{"compound": "La9Bi5O5", "space_group": "P4/n", "method": "r2SCAN+rVV10", "formation enthalpy [eV/atom]": -2.38}
{"compound": "ScCmO4", "space_group": "P4/mmm, no. 123", "method": "r2SCAN", "formation enthalpy [eV/atom]": -2.96}
{"compound": "HfInCuS3", "space_group": "P2_1/m, no. 11", "method": "r2SCAN", "formation enthalpy [eV/atom]": -1.08}
{"compound": "ZnAuMg2", "space_group": "P2_1/m, no. 11", "method": "r2SCAN", "formation enthalpy [eV/atom]": -0.38}
{"compound": "GaFrP", "space_group": "Immm, no. 71", "method": "r2SCAN+rVV10", "formation enthalpy [eV/atom]": -0.45}
{"compound": "PaCuLiS3", "space_group": "P2_1/m, no. 11", "method": "r2SCAN", "formation enthalpy [eV/atom]": -1.41}
{"compound": "BiIn2UO8", "space_group": "Cmmm", "method": "r2SCAN", "formation enthalpy [eV/atom]": -2.08}
{"compound": "UAc2As2N2", "space_group": "C2/m, no. 12", "method": "r2SCAN", "formation enthalpy [eV/atom]": -1.67}
{"compound": "ZnAg5", "space_group": "R-3c, no. 167", "method": "r2SCAN", "formation enthalpy [eV/atom]": -0.01}
{"compound": "GaRbPH", "space_group": "P3m1, no. 156", "method": "r2SCAN", "formation enthalpy [eV/atom]": -0.47}
{"compound": "Zr2PaTl2Se6", "space_group": "C2/m, no. 12", "method": "r2SCAN+rVV10", "formation enthalpy [eV/atom]": -1.27}
{"compound": "CdK2RbBr5", "space_group": "I4/mcm, no. 140", "method": "r2SCAN+rVV10", "formation enthalpy [eV/atom]": -1.66}
{"compound": "HfTiCu", "space_group": "I4mm", "method": "r2SCAN", "formation enthalpy [eV/atom]": -0.12}
{"compound": "PdLa3Si2", "space_group": "Pnma, no. 62", "method": "r2SCAN", "formation enthalpy [eV/atom]": -0.83}
{"compound": "PdAgCs2O4", "space_group": "Amm2, no. 38", "method": "r2SCAN", "formation enthalpy [eV/atom]": -0.83}
{"compound": "La7Pd2Zn", "space_group": "P4/mbm", "method": "r2SCAN", "formation enthalpy [eV/atom]": -0.43}
{"compound": "PdCeNaSe3", "space_group": "P2_1/m, no. 11", "method": "r2SCAN+rVV10", "formation enthalpy [eV/atom]": -1.29}
{"compound": "PuLiBr4", "space_group": "P2/m, no. 10", "method": "r2SCAN+rVV10", "formation enthalpy [eV/atom]": -1.82}
{"compound": "Am5CmN6", "space_group": "C2/m, no. 12", "method": "r2SCAN", "formation enthalpy [eV/atom]": -1.34}
{"compound": "KCsAs2P", "space_group": "Fmmm, no. 69", "method": "r2SCAN+rVV10", "formation enthalpy [eV/atom]": -0.55}
{"compound": "FeZr2", "space_group": "C2/m, no. 12", "method": "r2SCAN", "formation enthalpy [eV/atom]": 0.02}
{"compound": "In3Se", "space_group": "R-3m, no. 166", "method": "r2SCAN+rVV10", "formation enthalpy [eV/atom]": -0.28}
{"compound": "Mn8MoHf3", "space_group": "P1, no. 1", "method": "r2SCAN", "formation enthalpy [eV/atom]": -0.08}
{"compound": "La5S4Br", "space_group": "R-3m, no. 166", "method": "r2SCAN+rVV10", "formation enthalpy [eV/atom]": -2.28}